At the DD-PBE0 + transition-state theory with r2SCAN prefactors level, H interstitial in 4:1:1 (In:Ga:Sn) amorphous In-Ga-Sn oxide (N = 155 atoms, sample 6) (remark: a learned potential made the glass; the activation energy is too high, to judge by measurements on In-Ga-Zn oxides) shows an activation energy for defect diffusion (charge +1, 100–400 °C) of 1.55 eV and a common logarithm of the pre-exponential diffusion constant D₀ in cm² s⁻¹, charge state +1, 100 to 400 °C of -0.7. According to r2SCAN + transition-state theory, H interstitial in 3:1:2 (In:Al:Zn) amorphous In-Al-Zn oxide (N = 154 atoms, sample 3) (remark: a learned potential made the glass; the activation energy is too high, to judge by measurements on In-Ga-Zn oxides) has an activation energy for defect diffusion (charge +1, 100–400 °C) of 1.38 eV and a common logarithm of the pre-exponential diffusion constant D₀ in cm² s⁻¹, charge state +1, 100 to 400 °C of -0.8.